Computed values

Compound & Symmetry & Functional & Remark & Result & expt. \\
\hline
calomel (mercurous chloride) & - & r2SCAN+D3 & - & frequency of the highest optical mode at Γ with LO–TO splitting 279 cm-1 & - \\
RuO2 & P42/mnm & optB88-vdW & the same as without the splitting, since it is a metal in optB88-vdW & frequency of the highest optical mode at Γ with LO–TO splitting 693 cm-1 & - \\
copper nitride (Cu₃N) & Pm3̄m & LDA & the same as without the splitting, since it is a metal in LDA & frequency of the highest optical mode at Γ with LO–TO splitting 703 cm-1 & - \\
scheelite-type strontium molybdate & - & HSEsol & - & frequency of the highest optical mode at Γ with LO–TO splitting 954 cm-1 & - \\
orthorhombic yttrium barium copper oxide & - & r2SCAN+U, harmonic & the same as without the splitting, since it is a metal in r²SCAN+U & frequency of the highest optical mode at Γ with LO–TO splitting 585 cm-1 & - \\
cubic niobium carbide & - & RPBE & the same as without the splitting, since it is a metal in RPBE & frequency of the highest optical mode at Γ with LO–TO splitting 505 cm-1 & - \\
pyrochlore neodymium zirconate & - & RPBE & - & frequency of the highest optical mode at Γ with LO–TO splitting 711 cm-1 & - \\
cubic silicon pyrophosphate & Pa3̄ & B3LYP & - & frequency of the highest optical mode at Γ with LO–TO splitting 1354 cm-1 & - \\
scheelite-type barium tungstate & I4₁/a & r2SCAN+D3 & - & frequency of the highest optical mode at Γ with LO–TO splitting 940 cm-1 & - \\
Sn₄As₃ & R3̄m & r2SCAN0 & the same as without the splitting, since it is a metal in r²SCAN0 & frequency of the highest optical mode at Γ with LO–TO splitting 184 cm-1 & - \\
KLuW2O8 & C2/c & PBEsol & - & frequency of the highest optical mode at Γ with LO–TO splitting 924 cm-1 & - \\
orthorhombic potassium thioantimonate & - & r2SCAN0 & - & frequency of the highest optical mode at Γ with LO–TO splitting 408 cm-1 & - \\
1T-TiSe2 & P-3m1 & vdW-DF2 & the same as without the splitting, since it is a metal in vdW-DF2 & frequency of the highest optical mode at Γ with LO–TO splitting 252 cm-1 & - \\
gurimite (barium orthovanadate) & - & r2SCAN0 & - & frequency of the highest optical mode at Γ with LO–TO splitting 978 cm-1 & - \\
1T-zirconium diselenide & P3̄m1 & revPBE & it relaxed far from the starting structure & frequency of the highest optical mode at Γ with LO–TO splitting 246 cm-1 & - \\
tungsten ditelluride (WTe₂) & Pmn2₁ & HSE06+D3 & the same as without the splitting, since it is a metal in HSE06+D3 & frequency of the highest optical mode at Γ with LO–TO splitting 254 cm-1 & - \\
Ta2AlC MAX phase & P63/mmc & B3LYP & the same as without the splitting, since it is a metal in B3LYP & frequency of the highest optical mode at Γ with LO–TO splitting 653 cm-1 & - \\
sodium trititanate (Na₂Ti₃O₇) & P2₁/m & r2SCANh & - & frequency of the highest optical mode at Γ with LO–TO splitting 977 cm-1 & - \\
villiaumite (sodium fluoride) & - & PBE0 & - & frequency of the highest optical mode at Γ with LO–TO splitting 410 cm-1; longitudinal-optical (LO) phonon frequency at the Brillouin zone center 410 cm-1 & zone-centre LO phonon = 418 cm⁻¹ (cubic) \\
cryolite-type potassium hexafluoroyttrate & P2₁/c & r2SCANh & - & frequency of the highest optical mode at Γ with LO–TO splitting 474 cm-1 & - \\
TbPO4 & I41/amd & r2SCAN+D3 & - & frequency of the highest optical mode at Γ with LO–TO splitting 1189 cm-1 & - \\
monoclinic magnesium tungstate & - & PBE+U & - & frequency of the highest optical mode at Γ with LO–TO splitting 885 cm-1 & - \\
potassium tantalate (KTaO₃) & Pm3̄m & PBE & - & frequency of the highest optical mode at Γ with LO–TO splitting 759 cm-1 & - \\
sanmartinite (zinc tungstate) & - & PBE & - & frequency of the highest optical mode at Γ with LO–TO splitting 861 cm-1 & - \\